Within DFT-r2SCAN, L12 Ni3Al ([001] axis strained uniaxially by -1%) is found to have a mass per unit volume of 7.709 g/cm^3, a mean NN distance of 2.486 Å, a min. Ni–1NN distance of 2.486 Å, a longest Ni–neighbour distance in the first coordination sphere of 2.503 Å and an average lateral strain of 0.384 %. Experimentally, unstrained Ni3Al (Pm-3m) has a density of 7.5 g/cm³.